Formula & System & Theory & Remark & Q$_{Bader}$(Sb), mean [e] & Q$_{Bader}$(Zr), mean [e] & Q$_{Bader}$(O), mean [e] \\
\hline
tetragonal (P42/nmc) phase of ZrO$_2$ doped with Sb on 12.5% of cation sites, with 3.12% of the O sites vacant for charge compensation & fully relaxed, single Zr$_{28}$Sb$_4$O$_{62}$ SQS & r2SCAN+rVV10 & the tetragonal cell is distorted, and is tetragonal only on average & 2.00 & 2.69 & -1.34 \\